Calculated properties

According to PET-MAD-S 1.6+D3(BJ) (machine-learned potential), CsNa2NbSe4 (I-42m) has a C44 of 3.92 GPa, a Poisson's ratio (Hill) of 0.386, a polycrystalline longitudinal elastic wave velocity vl of 2.702 km s⁻¹, a speed of sound (shear waves, polycrystal) of 1.163 km s⁻¹ and a θD from the mean sound velocity of 122.9 K.
At the SevenNet-l3i5 (machine-learned potential) level, tetragonal Ce₂Co₂PbGeH₂ (#99) shows a C44 of 11.23 GPa, a Poisson's ratio (Hill) of 0.387, a polycrystalline longitudinal elastic wave velocity vl of 3.246 km s⁻¹, a speed of sound (shear waves, polycrystal) of 1.395 km s⁻¹ and a θD from the mean sound velocity of 185.7 K.
According to PET-OMat-S (machine-learned potential), tetragonal Rb₂FeBr₅ (#107) (remark: not the ground state) has a C44 of 4.81 GPa, a Poisson's ratio (Hill) of 0.359, a polycrystalline longitudinal elastic wave velocity vl of 1.974 km s⁻¹, a speed of sound (shear waves, polycrystal) of 0.926 km s⁻¹ and a θD from the mean sound velocity of 91.89 K.
At the PET-OMat-S (machine-learned potential) level, TaMn2In (P4/mmm) shows a C44 of 72.67 GPa, a Poisson's ratio (Hill) of 0.252, a polycrystalline longitudinal elastic wave velocity vl of 3.799 km s⁻¹, a speed of sound (shear waves, polycrystal) of 2.188 km s⁻¹ and a θD from the mean sound velocity of 287.9 K.
According to PBEsol, cubic NbC has a C44 of 170.2 GPa, a Poisson's ratio (Hill) of 0.229, a polycrystalline longitudinal elastic wave velocity vl of 8.751 km s⁻¹, a speed of sound (shear waves, polycrystal) of 5.189 km s⁻¹ and a θD from the mean sound velocity of 768.9 K. As measured, it has a C44 of 150 GPa (rock salt, single crystal), a Poisson's ratio of 0.22 (298 K) and a Debye temperature of 742 K (from elastic constants, per gram-atom of alloy).
At the vdW-DF-cx level, 1T-PtS2 (P-3m1) shows a C44 of 49.42 GPa and a Poisson's ratio (Hill) of 0.198.
At the SevenNet-0 (machine-learned potential) level, rhombohedral RhFeNi₂O₆ (#146) (R3 ordering, 50% unlike pairs) shows a C44 of 55.31 GPa, a highest Γ-point phonon frequency of the simulation cell of 523.0 cm^-1, an E_rel (reference: R3 ordering, 100% unlike pairs) of 5.934 meV atom⁻¹, a Poisson's ratio (Hill) of 0.319, a polycrystalline longitudinal elastic wave velocity vl of 5.650 km s⁻¹ and a speed of sound (shear waves, polycrystal) of 2.915 km s⁻¹.
According to MACE-MPA-0 (machine-learned potential), tetragonal Pt₅Ni₃ (#119) has a C44 of 91.64 GPa, a Poisson's ratio (Hill) of 0.354, a polycrystalline longitudinal elastic wave velocity vl of 4.427 km s⁻¹, a speed of sound (shear waves, polycrystal) of 2.103 km s⁻¹ and a θD from the mean sound velocity of 291.5 K.
At the EAM (force field) level, trigonal Fe₂Co₉Pd (#156) shows a C44 of 52.51 GPa, a Poisson's ratio (Hill) of 0.354, a polycrystalline longitudinal elastic wave velocity vl of 5.186 km s⁻¹, a speed of sound (shear waves, polycrystal) of 2.466 km s⁻¹ and a θD from the mean sound velocity of 365.2 K.
According to EAM (force field), Co3Cu2Pd2Ni (P-4m2) has a C44 of 80.60 GPa, a Poisson's ratio (Hill) of 0.345, a polycrystalline longitudinal elastic wave velocity vl of 4.710 km s⁻¹, a speed of sound (shear waves, polycrystal) of 2.288 km s⁻¹ and a θD from the mean sound velocity of 331.4 K.
According to SevenNet-l3i5 (machine-learned potential), HfTi2V2N5 (R3m) has a C44 of 120.2 GPa, a Poisson's ratio (Hill) of 0.346, a polycrystalline longitudinal elastic wave velocity vl of 7.348 km s⁻¹, a speed of sound (shear waves, polycrystal) of 3.566 km s⁻¹ and a θD from the mean sound velocity of 560.8 K.
At the SevenNet-0 (machine-learned potential) level, rhombohedral Ti₃WCu₃ (#160) (remark: doubtful: it relaxed to a cell whose proportions differ from the given one's by over 8%) shows a C44 of 25.34 GPa, a Poisson's ratio (Hill) of 0.415, a polycrystalline longitudinal elastic wave velocity vl of 4.551 km s⁻¹, a speed of sound (shear waves, polycrystal) of 1.730 km s⁻¹ and a θD from the mean sound velocity of 237.5 K.
At the PET-OMat-S (machine-learned potential) level, rhombohedral Mn₂Ni₃ (#166) shows a C44 of 90.32 GPa, a Poisson's ratio (Hill) of 0.271, a polycrystalline longitudinal elastic wave velocity vl of 6.094 km s⁻¹, a speed of sound (shear waves, polycrystal) of 3.414 km s⁻¹ and a θD from the mean sound velocity of 512.7 K.
At the MACE-MPA-0+D3(BJ) (machine-learned potential) level, rhombohedral LiLaTe₂ (#166) shows a C44 of 19.44 GPa, a Poisson's ratio (Hill) of 0.264, a polycrystalline longitudinal elastic wave velocity vl of 3.364 km s⁻¹, a speed of sound (shear waves, polycrystal) of 1.906 km s⁻¹ and a θD from the mean sound velocity of 203.2 K.
According to SevenNet-0 (machine-learned potential), hexagonal Mo₂VN (#194) has a C44 of 14.17 GPa and a Poisson's ratio (Hill) of 0.444.
According to HSE06, rhombohedral Ba₄AsO₆ (#167) has a C44 of 22.11 GPa, a Poisson's ratio (Hill) of 0.272, a polycrystalline longitudinal elastic wave velocity vl of 4.162 km s⁻¹, a speed of sound (shear waves, polycrystal) of 2.329 km s⁻¹ and a θD from the mean sound velocity of 295.8 K.
According to PET-OMat-S (machine-learned potential), tetragonal CrW₂CN₂ (#139) has a C44 of 89.64 GPa, a Poisson's ratio (Hill) of 0.300, a polycrystalline longitudinal elastic wave velocity vl of 6.337 km s⁻¹, a speed of sound (shear waves, polycrystal) of 3.386 km s⁻¹ and a θD from the mean sound velocity of 525.0 K.
At the PBEsol level, tetragonal GeSnTe₂ (#123) shows a C44 of 21.00 GPa, a Poisson's ratio (Hill) of 0.214, a polycrystalline longitudinal elastic wave velocity vl of 3.905 km s⁻¹, a speed of sound (shear waves, polycrystal) of 2.356 km s⁻¹ and a θD from the mean sound velocity of 253.8 K.
According to PET-MAD-S 1.6 (machine-learned potential), hexagonal Y₃RuSn₃Ge₂ (#189) has a C44 of 42.86 GPa, a Poisson's ratio (Hill) of 0.339, a polycrystalline longitudinal elastic wave velocity vl of 4.033 km s⁻¹, a speed of sound (shear waves, polycrystal) of 1.992 km s⁻¹ and a θD from the mean sound velocity of 236.7 K.
According to PET-OMat-S (machine-learned potential), tetragonal MgSc₂Co (#123) has a C44 of 44.91 GPa, a Poisson's ratio (Hill) of 0.265, a polycrystalline longitudinal elastic wave velocity vl of 5.427 km s⁻¹, a speed of sound (shear waves, polycrystal) of 3.068 km s⁻¹ and a θD from the mean sound velocity of 376.7 K.
At the PET-OMat-S (machine-learned potential) level, CePdAs2 (P4/nmm) shows a C44 of 50.75 GPa, a Poisson's ratio (Hill) of 0.280, a polycrystalline longitudinal elastic wave velocity vl of 4.435 km s⁻¹, a speed of sound (shear waves, polycrystal) of 2.452 km s⁻¹ and a θD from the mean sound velocity of 298.5 K.
According to Stillinger-Weber (force field), Cd7S2Se2Te3 (R3m) has a C44 of 24.76 GPa, a Poisson's ratio (Hill) of 0.274, a polycrystalline longitudinal elastic wave velocity vl of 3.849 km s⁻¹, a speed of sound (shear waves, polycrystal) of 2.148 km s⁻¹ and a θD from the mean sound velocity of 230.8 K.
At the r²SCAN level, rhombohedral Mn₂V₃GaS₈ (#166) (remark: not the ground state) shows a C44 of 27.36 GPa, a maximum site-projected spin moment of 4.282 μB, a Poisson's ratio (Hill) of 0.357, a polycrystalline longitudinal elastic wave velocity vl of 5.754 km s⁻¹, a speed of sound (shear waves, polycrystal) of 2.713 km s⁻¹ and a θD from the mean sound velocity of 341.0 K.
According to SevenNet-0 (machine-learned potential), trigonal MoCu₃Al₆ (#156) has a C44 of 23.24 GPa and a Poisson's ratio (Hill) of 0.455.
According to MACE-MPA-0 (machine-learned potential), trigonal Rh₄NiCu₅ (#156) has a C44 of 56.14 GPa, a Poisson's ratio (Hill) of 0.326, a polycrystalline longitudinal elastic wave velocity vl of 5.165 km s⁻¹, a speed of sound (shear waves, polycrystal) of 2.627 km s⁻¹ and a θD from the mean sound velocity of 372.8 K.
At the PET-OMat-S (machine-learned potential) level, rhombohedral In₃Ga₄P₃As₄ (#160) shows a C44 of 29.56 GPa, a Poisson's ratio (Hill) of 0.258, a calculated Vickers hardness (empirical relation) of 4.998 GPa, a polycrystalline longitudinal elastic wave velocity vl of 4.586 km s⁻¹, a speed of sound (shear waves, polycrystal) of 2.619 km s⁻¹ and a θD from the mean sound velocity of 296.4 K.
According to PET-OMat-S+D3(BJ) (machine-learned potential), rhombohedral CuAsSeTe (#166) has a C44 of 15.07 GPa and a Poisson's ratio (Hill) of 0.325.
At the PBEsol level, Cu3Au-type VIr₃ (under an applied pressure of 2 GPa) shows a C44 of 294.2 GPa, a Poisson's ratio (Hill) of 0.228, a polycrystalline longitudinal elastic wave velocity vl of 6.012 km s⁻¹, a speed of sound (shear waves, polycrystal) of 3.571 km s⁻¹ and a θD from the mean sound velocity of 493.1 K.
According to PBEsol, tetragonal CaSn₂S₃ (#139) has a C44 of 18.71 GPa, a Poisson's ratio (Hill) of 0.267, a polycrystalline longitudinal elastic wave velocity vl of 4.871 km s⁻¹, a speed of sound (shear waves, polycrystal) of 2.745 km s⁻¹ and a θD from the mean sound velocity of 317.8 K.
According to BLYP, cubic MgHfPd₂ (#225) has a C44 of 44.01 GPa, a Poisson's ratio (Hill) of 0.358, a polycrystalline longitudinal elastic wave velocity vl of 4.228 km s⁻¹, a speed of sound (shear waves, polycrystal) of 1.986 km s⁻¹ and a θD from the mean sound velocity of 253.8 K.
At the PBEsol level, trigonal HgZn₃S₃Se (#156) shows a C44 of 21.59 GPa, a Poisson's ratio (Hill) of 0.331, a polycrystalline longitudinal elastic wave velocity vl of 4.303 km s⁻¹, a speed of sound (shear waves, polycrystal) of 2.165 km s⁻¹ and a θD from the mean sound velocity of 260.4 K.
According to PET-OMat-S (machine-learned potential), hexagonal ZrAgGa (#194) has a C44 of 43.58 GPa, a Poisson's ratio (Hill) of 0.308, a polycrystalline longitudinal elastic wave velocity vl of 4.508 km s⁻¹, a speed of sound (shear waves, polycrystal) of 2.374 km s⁻¹ and a θD from the mean sound velocity of 298.5 K.